{"compound": "In₂CO", "space_group": "P-6m2", "system": "(11-20) facet, 7.7 Å film", "method": "DFT-LDA", "remark": "doubtful", "electronic density of states near the Fermi level (within about 0.2 eV) [states/eV per atom]": 0.047}
{"compound": "TaRuN", "space_group": "P4/nmm", "system": "(100) facet, 7.6 Å film", "method": "r²SCAN", "electronic density of states near the Fermi level (within about 0.2 eV) [states/eV per atom]": 0.475}
{"compound": "Ni₂ZnCu", "space_group": "Fm-3m", "system": "(110) facet, 4.0 Å film", "method": "WC", "remark": "doubtful", "electronic density of states near the Fermi level (within about 0.2 eV) [states/eV per atom]": 0.928}
{"compound": "HfTiGeSi₃", "space_group": "C2", "method": "GGA-PBEsol", "electronic density of states near the Fermi level (within about 0.2 eV) [states/eV per atom]": 0.347}
{"compound": "TiIrSi2", "space_group": "Pmc21", "system": "(010) surface, 9.3 Å film", "method": "GGA-PBE", "remark": "doubtful: the k-mesh, or the interpolation on it, may be too coarse", "electronic density of states near the Fermi level (within about 0.2 eV) [states/eV per atom]": 0.693}
{"compound": "4H-Ag", "system": "(0001) facet, 16.9 Å film", "method": "GGA-PBE", "electronic density of states near the Fermi level (within about 0.2 eV) [states/eV per atom]": 0.293}
{"compound": "ZrMoN2", "space_group": "P-6m2", "method": "revPBE", "electronic density of states near the Fermi level (within about 0.2 eV) [states/eV per atom]": 0.420, "average vF [10⁵ m/s]": 4.516}
{"compound": "ordered InP₀.₅Sb₀.₅", "space_group": "R3m", "method": "GGA-PBEsol", "electronic density of states near the Fermi level (within about 0.2 eV) [states/eV per atom]": 0.051}
{"compound": "TaWMo", "space_group": "Fmm2", "system": "(010) facet, 11.5 Å film", "method": "GGA-PBE", "electronic density of states near the Fermi level (within about 0.2 eV) [states/eV per atom]": 0.748}
{"compound": "NiSe", "space_group": "P4/nmm", "method": "DFT-LDA", "electronic density of states near the Fermi level (within about 0.2 eV) [states/eV per atom]": 1.073, "average vF [10⁵ m/s]": 3.125}
{"compound": "RuIrO₄", "space_group": "P-42₁m", "system": "(100) facet, 4.5 Å film", "method": "r²SCAN", "electronic density of states near the Fermi level (within about 0.2 eV) [states/eV per atom]": 0.786}
{"compound": "Pb₂PF", "space_group": "R-3m", "method": "GGA-PBE", "electronic density of states near the Fermi level (within about 0.2 eV) [states/eV per atom]": 0.033}
{"compound": "LaYAl6", "space_group": "P-6m2", "system": "(11-20) surface, 16.1 Å film", "method": "GGA-PBE", "electronic density of states near the Fermi level (within about 0.2 eV) [states/eV per atom]": 0.427}
{"compound": "ε-Ag₃Sn", "method": "GGA-PBE", "electronic density of states near the Fermi level (within about 0.2 eV) [states/eV per atom]": 0.273}
{"compound": "CaBGeP", "system": "(100)-oriented film, about 8 Å thick (on the ordered crystal's own axes)", "method": "GGA-PBEsol", "electronic density of states near the Fermi level (within about 0.2 eV) [states/eV per atom]": 0.271}
{"compound": "Cd3SSe2", "space_group": "P-3m1", "method": "GGA-PBEsol", "remark": "doubtful", "electronic density of states near the Fermi level (within about 0.2 eV) [states/eV per atom]": 0.156}
{"compound": "TaSTe", "space_group": "R3m", "method": "PBE+D3(BJ)", "electronic density of states near the Fermi level (within about 0.2 eV) [states/eV per atom]": 0.970, "average vF [10⁵ m/s]": 2.186}
{"compound": "ZrTaC₂", "space_group": "P4/mmm", "system": "(110) facet, 4.6 Å film", "method": "GGA-PBEsol", "electronic density of states near the Fermi level (within about 0.2 eV) [states/eV per atom]": 0.307}
{"compound": "CoPtAuCu", "space_group": "Pmm2", "system": "(110) facet, 4.4 Å film", "method": "GGA-PBEsol", "electronic density of states near the Fermi level (within about 0.2 eV) [states/eV per atom]": 1.080, "spin polarisation near the Fermi level [%]": -71.19, "maximum spin magnetic moment on a single atom [Bohr magnetons]": 2.041}
{"compound": "TaWGe2Si2", "system": "(100) film, about 8 Å thick (on the ordered crystal's own axes), with Zr for the outermost Ge", "method": "GGA-PBE", "remark": "doubtful", "electronic density of states near the Fermi level (within about 0.2 eV) [states/eV per atom]": 0.608}
{"compound": "Ni₂Cu₃", "space_group": "Immm", "system": "(001) facet, 12.7 Å film", "method": "GGA-PBE", "electronic density of states near the Fermi level (within about 0.2 eV) [states/eV per atom]": 1.041, "maximum spin magnetic moment on a single atom [Bohr magnetons]": 0.346}
{"compound": "PdNiGeSi", "space_group": "P2₁", "system": "(001) facet, 16.7 Å film", "method": "DFT-LDA", "electronic density of states near the Fermi level (within about 0.2 eV) [states/eV per atom]": 0.412}
{"compound": "Fe₂Co", "space_group": "Fmmm", "method": "AM05", "electronic density of states near the Fermi level (within about 0.2 eV) [states/eV per atom]": 0.798, "average vF [10⁵ m/s]": 3.478, "spin polarisation near the Fermi level [%]": -30.50, "maximum spin magnetic moment on a single atom [Bohr magnetons]": 2.451}
{"compound": "Pd₄Co₂Si₃", "space_group": "Amm2", "system": "(010) facet, 20.6 Å film", "method": "GGA-PBEsol", "electronic density of states near the Fermi level (within about 0.2 eV) [states/eV per atom]": 0.624, "spin polarisation near the Fermi level [%]": -28.73, "maximum spin magnetic moment on a single atom [Bohr magnetons]": 0.761}
{"compound": "CrPt₃Se₈", "space_group": "P2/m", "system": "freestanding sheet, 1 layer", "method": "rev-vdW-DF2", "electronic density of states near the Fermi level (within about 0.2 eV) [states/eV per atom]": 0.479, "spin polarisation near the Fermi level [%]": 45.80, "maximum spin magnetic moment on a single atom [Bohr magnetons]": 2.725}
{"compound": "AlB2-type VB₂", "system": "(11-20) facet, 4.5 Å film", "method": "DFT-LDA", "electronic density of states near the Fermi level (within about 0.2 eV) [states/eV per atom]": 0.520}
{"compound": "RuIrGeSi", "space_group": "P4mm", "method": "DFT-LDA", "electronic density of states near the Fermi level (within about 0.2 eV) [states/eV per atom]": 0.476}
{"compound": "Ni3Al4", "space_group": "C2/m", "system": "(001) surface, 9.1 Å film", "method": "GGA-PBE", "electronic density of states near the Fermi level (within about 0.2 eV) [states/eV per atom]": 0.566}
{"compound": "LiMg2Pt", "space_group": "Fm-3m", "system": "(110) surface, 9.0 Å film", "method": "GGA-PBEsol", "electronic density of states near the Fermi level (within about 0.2 eV) [states/eV per atom]": 0.425}
{"compound": "AlIr", "space_group": "R-3m", "method": "PBE+SOC", "electronic density of states near the Fermi level (within about 0.2 eV) [states/eV per atom]": 0.528, "average vF [10⁵ m/s]": 6.652}
{"compound": "C54 TiGe2", "space_group": "Fddd", "system": "(100) surface, 7.5 Å film", "method": "GGA-PBE", "electronic density of states near the Fermi level (within about 0.2 eV) [states/eV per atom]": 0.834}
{"compound": "trirutile CoSb₂O₆", "system": "(100) facet, 9.3 Å film", "method": "GGA-PBEsol", "electronic density of states near the Fermi level (within about 0.2 eV) [states/eV per atom]": 0.252, "spin polarisation near the Fermi level [%]": -79.37, "maximum spin magnetic moment on a single atom [Bohr magnetons]": 2.611}